Simulation summary

| crystal | system | functional | remark | initial-state Ga 1s binding-energy shift (relative to its element's mean in the defect-free film) [eV] | initial-state Ga 1s binding-energy shift (relative to the same atom without the defect) [eV] |
|---|---|---|---|---|---|
| a-InGaZnO4 | Ga atom (bonded to 4 O and 1 H; to 5 O without the defect; 1.82 Å from the defect) at an O vacancy holding two H (charge 0; as two H on metals; the missing O was bonded to 1 In and 2 Ga; nearest metals Ga at 2.0 Å, Ga at 2.0 Å, In at 2.4 Å, Zn at 2.9 Å and Zn at 3.0 Å) | r2SCAN | not checked against measurements; a learned potential made the glass; with the core hole its sign may differ | 0.20 | 0.63 |